First-principles data

fcc Ir Σ3(112)[11̄0] symmetrical tilt grain boundary with N solute, one impurity atom per 0.72 nm² by PBEsol (remark: the same calculation in r2SCAN missed its lab check) -> segregation energy from an interstitial site in bulk Ir (negative if bound) (most stable site) -0.83 eV
boron at the coincidence-lattice interface of iridium (111) with the nitrogen-terminated (111) face of TiN, energetically preferred interstitial site, solute coverage of one atom per 1.02 nm², surface unit cells matched 16:13, relative rotation 13.9°, 0.8% and 0.8% strain on TiN by r2SCAN (remark: not checked against measurements; an idealized interface, with no sites tried inside the TiN) -> segregation energy from an interstitial site in bulk Ir (negative if bound) -1.34 eV